First-principles data

crystal & space group & functional & remark & average altermagnetic spin splitting (HSE06) [eV] \\
\hline
CuCdO2 & C2 & a test of r2SCAN's magnetic order (no splitting calculated) & - & 0.000 \\
BiVO3 & P21/c & a study of an altermagnet's splitting in HSE06 (with r2SCAN+U's k-mesh correction) & from a coarse k-mesh & 0.043 \\
MnFeF6 & C2/c & a study of an altermagnet's splitting in HSE06 (with r2SCAN+U's k-mesh correction) & - & 0.108 \\
NaFe2VS4 & Cm & a study of an altermagnet's splitting in HSE06 (with r2SCAN+rVV10's k-mesh correction) & - & 0.166 \\
SrOsO4 & Pc & a study of an altermagnet's splitting in HSE06 (with r2SCAN's k-mesh correction) & - & 0.030 \\
Mn2O3(OH) & Pmc21 & a study of an altermagnet's splitting in HSE06 (with r2SCAN+U's k-mesh correction) & - & 0.011 \\
O3-NaVO2 & - & a test of r2SCAN+U's magnetic order (no splitting calculated) & - & 0.000 \\
α-ferrous sulfate & - & a test of r2SCAN's magnetic order (no splitting calculated) & - & 0.000 \\
Mn2SnOF4 & Imm2 & a study of an altermagnet's splitting in HSE06 (with r2SCAN's k-mesh correction) & from a coarse k-mesh & 0.010 \\
CrSiO3 & Pnma & a study of an altermagnet's splitting in HSE06 (with r2SCAN+U's k-mesh correction) & from a coarse k-mesh & 0.007 \\
LiMnS2 & I41/amd & a test of r2SCAN+rVV10's magnetic order (no splitting calculated) & - & 0.000 \\
RuO(PO4) & C2/c & a test of r2SCAN's magnetic order (no splitting calculated) & - & 0.000 \\
CoFeO3 & R3c & a study of an altermagnet's splitting in HSE06 (with PBE+U's k-mesh correction) & - & 0.031 \\
BeFeF5 & C2/c & a study of an altermagnet's splitting in HSE06 (with r2SCAN+U's k-mesh correction) & - & 0.031 \\
VF2 & Pbcn & a study of an altermagnet's splitting in HSE06 (with r2SCAN+U+rVV10's k-mesh correction) & from a coarse k-mesh & 0.006 \\
rhenium tetrachloride & Cmce & a test of r2SCAN+rVV10's magnetic order (no splitting calculated) & - & 0.000 \\